Calculated properties

Q: What does r2SCAN+U give for Mn2 O5 Sr2 (space group Pbam)?
A: The E_f is -2.61 eV per atom.

Q: What does GGA-PBEsol give for Ba2 Cu1 N2 Ni2 (space group C2/c)?
A: The E_f is -0.39 eV per atom.

Task: estimate the r2SCAN+U result for KV2O5 (space group P4/n).
Answer: E_f -2.44 eV per atom

Q: What does r²SCAN give for Al1 N5 Sr3 W1 (space group C2/m)?
A: The E_f is -1.23 eV per atom.

Q: What does r²SCAN give for CaSiAs2S6 (space group P1)?
A: The E_f is -0.78 eV per atom.

Q: What does r²SCAN give for PrNi3 (space group R-3m)?
A: The E_f is -0.24 eV per atom.

Q: What does r²SCAN give for Al1 In5 O4 (space group R-3m)?
A: The E_f is -1.56 eV per atom.

Q: What does r²SCAN give for Fe3CoGe4 (space group R3)?
A: The E_f is 0.08 eV per atom.

Q: What does r²SCAN give for F3 Nb1 (space group I4/m)?
A: The E_f is -3.03 eV per atom.

Q: What does r2SCAN+rVV10 give for Ni1 Se5 Y2 Zn1 (space group P-4m2)?
A: The E_f is -1.42 eV per atom.

Q: What does r²SCAN give for Ga6 Ni5 (space group Immm)?
A: The E_f is -0.37 eV per atom.

Task: estimate the r²SCAN result for Ca2 Ga2 N5 Ta1 (space group Cmc21) (non-spin-polarized).
Answer: E_f -1.07 eV per atom